Computed values

Sc2Pt3Zn intermetallic (P-3m1) was studied in HSE06, where its formation energy per atom equals -1.2 eV atom⁻¹. LaAgAu2 intermetallic (I4/mmm) was studied in PBEsol, where its formation energy per atom equals -0.5 eV atom⁻¹. Ti5Ru4Al (P4/mmm) was studied in LDA (remark: doubtful: it includes the strain energy of another functional's geometry), where its formation energy per atom equals -0.6 eV atom⁻¹. Within PBEsol, LaCaAuAg intermetallic (F-43m) is found to have a formation energy per atom of -0.5 eV atom⁻¹. PbCd3S4 (lead cadmium sulfide) (I-42m) was studied in LAK (remark: doubtful: it includes the strain energy of another functional's geometry), where its formation energy per atom equals -0.8 eV atom⁻¹. V5MoN6 (vanadium molybdenum nitride) (P-62m) was studied in BEEF-vdW, where its formation energy per atom equals -1.0 eV atom⁻¹. PtHf4S6Se4 (P3m1) was studied in r²SCAN+D3(BJ)-ATM, where its formation energy per atom equals -1.5 eV atom⁻¹. Ca2HFCl2 (P-4m2) was studied in r²SCAN, where its formation energy per atom equals -2.6 eV atom⁻¹. Within SevenNet-l3i5+D3(BJ) (machine-learned potential), BaCa3Te4 (Cmmm) is found to have a formation energy per atom of -1.7 eV atom⁻¹. Within WC, Sr2CaInN (strontium calcium indium nitride) (P4/mmm) is found to have a formation energy per atom of -0.6 eV atom⁻¹. Within r²SCAN, BeCu2SiTe4 (I-42m) is found to have a formation energy per atom of -0.2 eV atom⁻¹. BaSrGa2Al2 intermetallic (P4mm) was studied in BEEF-vdW, where its formation energy per atom equals -0.4 eV atom⁻¹. Ge7S5Se2 (R-3m) was studied in LDA (remark: doubtful: it includes the strain energy of another functional's geometry), where its formation energy per atom equals -0.3 eV atom⁻¹. Ge3Pb2C3 (Fmm2) was studied in MACE-MPA-0 (machine-learned potential), where its formation energy per atom equals 0.8 eV atom⁻¹. Ir2Al3 intermetallic (P-3m1) was studied in r²SCAN, where its formation energy per atom equals -0.9 eV atom⁻¹. Within r²SCAN, Ta2VN3 (tantalum vanadium nitride) (Amm2) is found to have a formation energy per atom of -1.3 eV atom⁻¹. Within HSE06, NaBC (P-6m2) is found to have a formation energy per atom of -0.1 eV atom⁻¹. Within r²SCAN, BaC2N2Se2 (C2/c) is found to have a formation energy per atom of -0.5 eV atom⁻¹. Ca5S4Se (I4/mmm) was studied in r²SCAN, where its formation energy per atom equals -2.4 eV atom⁻¹. Hf2AlC (hafnium aluminum carbide) (R3m) was studied in PBEsol, where its formation energy per atom equals -0.7 eV atom⁻¹. Within r²SCAN, V3Nb3Pt2 intermetallic (R32) is found to have a formation energy per atom of -0.4 eV atom⁻¹. Within r²SCAN, Mg4Pt2GaGe (P-6m2) is found to have a formation energy per atom of -0.7 eV atom⁻¹. CdK2SiTe4 (I-42m) was studied in r²SCAN+D4 (remark: doubtful: it includes the strain energy of another functional's geometry), where its formation energy per atom equals -0.7 eV atom⁻¹. Ba2Zn2SiSn (P-6m2) was studied in mBEEF, where its formation energy per atom equals -0.5 eV atom⁻¹. MnCoIrSn intermetallic (Pmmm) was studied in MACE-MPA-0 (machine-learned potential), where its formation energy per atom equals -0.1 eV atom⁻¹. Within LDA, ZnHfBi intermetallic (P4/nmm) (remark: doubtful: it includes the strain energy of another functional's geometry) is found to have a formation energy per atom of -0.2 eV atom⁻¹. Within MS-PBEl, Zr3SnO8 (I-42m) is found to have a formation energy per atom of -2.9 eV atom⁻¹. Within PBEsol, HfThI8 (hafnium thorium iodide) (I-4m2) is found to have a formation energy per atom of -1.2 eV atom⁻¹. Ta3PtN (tantalum platinum nitride) (Pm-3m) was studied in SevenNet-0 (machine-learned potential), where its formation energy per atom equals -0.7 eV atom⁻¹. Within HSE06, KMgBiBr6 (P312) is found to have a formation energy per atom of -1.4 eV atom⁻¹. C2GeSi2 (R-3m) was studied in TM (remark: doubtful: it includes the strain energy of another functional's geometry), where its formation energy per atom equals 0.8 eV atom⁻¹. Within optB88-vdW, CaIrGaSi (calcium iridium gallium silicide) (R3m) is found to have a formation energy per atom of -0.6 eV atom⁻¹.